Computed values

We ran HISS on interstitial O near the interface of Al2O3 on Ge(001) (0.1 Å into the amorphous Al2O3 from interface 2, the lower (001) face of Ge against Al2O3, bonded to 1 Al + 2 Ge at charge 0, bonded to 2 Ge at charge -2, Fermi level at the VBM of Ge, against O2 molecules) (remark: one site in one model; the defect moves or rebonds away from this site; not converged with the cell's size; not checked against measurements) and found that its formation energy of the defect with charge q = 0 is -2.29 eV.

When amorphous In2O3 containing an O_i defect (at a site where it rests at charge 0 as a peroxide ion, with O bonded to In at 2.16 Å, In at 2.22 Å, and O bonded to In at 2.11 Å, In at 2.33 Å, In at 2.53 Å, Fermi level at the conduction band minimum, against ½O2) is calculated with HSE06 (relaxed in HSE06) (remark: a learned potential made the glass; not checked against measurements, and a related check on crystals missed; one site in one model), the formation energy at charge -1 is 0.41 eV and the formation energy at charge -2 is -0.60 eV.

We ran RPBE//rev-vdW-DF2 on CH3O adsorbed on Ru(10-15) precovered with 2.4 Me-amd per nm² (1.69 nm² cell, Me-amd: N,N'-dimethylacetamidinate) (remark: the same calculation in rev-vdW-DF2 missed its lab check on clean surfaces) and found that its formation energy referenced to gas-phase CH4, H2O and H2 is 2.11 eV.

We ran HSE06 on interstitial H near the interface of Al2SiO5 on GaN(0001) (3.3 Å into the amorphous Al2SiO5 from interface 2, the N face, (000-1), of GaN against Al2SiO5, bonded to 1 O at charge +1, bonded to 2 Al at charge -1, Fermi level at the VBM of GaN, against H2 molecules) (remark: one site in one model; includes a wider rearrangement of the stack; not converged with the cell's size; not checked against measurements) and found that its formation energy of the defect with charge q = -1 is 3.30 eV.

When S replacing O near the interface of amorphous HfO2 on a single MoS2 layer (1.2 Å into the amorphous HfO2 from interface 1, at a site bonded to 3 Hf, Fermi level at the VBM of monolayer MoS2, against orthorhombic S8 and O2 molecules) is calculated with HSE06+D3(BJ) (remark: one site in one model; includes a wider rearrangement of the stack; not converged with the cell's size; not checked against measurements), the formation energy of the defect with charge q = +6 is -2.76 eV, the formation energy of the defect with charge q = +4 is -2.24 eV and the formation energy of the defect with charge q = +3 is -0.26 eV.

We ran r2SCAN on interstitial H defect near the a-Al2O3/β-Ga2O3 interface with (-201) orientation (4.2 Å into the amorphous Al2O3 from interface 2, bonded to 1 O at charge +1, bonded to 2 Al at charge -1, Fermi level at the VBM of β-Ga2O3, against H2 molecules) (remark: one site in one model; its depth differs with its charge; not checked against measurements) and found that its formation energy of the defect with charge q = -1 is 4.94 eV.

We ran r2SCAN+rVV10//rev-vdW-DF2 on O(ads) on Rh(211) precovered with acac (C5H7O2) at 1.7 ligands/nm² (1.78 nm² cell, acac: acetylacetonate) (remark: the same calculation in rev-vdW-DF2 missed its lab check on clean surfaces; the slab's lower magnetic state isn't used) and found that its formation energy (reference species: H2O(g), H2(g)) is 0.09 eV.

We ran r2SCAN on O interstitial in amorphous InGaZnO4 (cooling rate 270 K/ps) (at a site where it rests at charge 0 as a peroxide ion, with O bonded to Zn at 1.94 Å, Zn at 1.98 Å, and O bonded to Zn at 1.93 Å, In at 2.15 Å, Fermi level at the conduction band minimum, against ½O2) (remark: a learned potential made the glass; not checked against measurements, and a related check on crystals missed; one site in one model; includes a lasting rearrangement of the glass) and found that its formation energy at charge -2 is -0.53 eV.

We ran HSE06 on an O vacancy near the interface of HfO2/SiO2 on Si(001) (model 2) (2.0 Å into the amorphous HfO2 from interface 3, the second interface of SiO2 with HfO2, at a site bonded to 3 Hf, Fermi level at the VBM of Si, against O2 molecules) (remark: one site in one model; a nearby site is lower; a lower state of another sort isn't counted; not checked against measurements) and found that its formation energy of the defect with charge q = +1 is 5.81 eV.

We ran optB88-vdW//rev-vdW-DF2 on the Ti(CH2)–TiSi2(131) adsorption system (Strukturbericht C54 substrate, Si/Ti termination, Miller indices in the a < b < c setting) (remark: the same calculation in rev-vdW-DF2 missed its lab check) and found that its formation energy relative to Ti(s), CH4(g) and H2(g) is 0.74 eV.

We ran r2SCAN on interstitial H near the interface of SiO2 on relaxed Si0.75Ge0.25(001) (0.2 Å into the Si0.75Ge0.25 from interface 1, bonded to 2 Si at charge +1, bonded to 1 Si at charge -1, Fermi level at the VBM of Si0.75Ge0.25, against H2 molecules) (remark: one site in one model; its depth differs with its charge; not checked against measurements) and found that its formation energy of the defect with charge q = -1 is 1.69 eV.

When substitutional Si on the C site near the SiO2/4H-SiC(1-100) interface (0.7 Å into the 4H-SiC from interface 1, at a site bonded to 4 Si, Fermi level at the VBM of 4H-SiC, against Si and graphite) is calculated with HISS (remark: one site in one model; includes a wider rearrangement of the stack; not checked against measurements), the formation energy of the defect with charge q = +4 is 2.02 eV, the formation energy of the defect with charge q = +3 is 1.85 eV, the formation energy of the defect with charge q = +2 is 1.77 eV and the formation energy of the defect with charge q = +1 is 2.71 eV.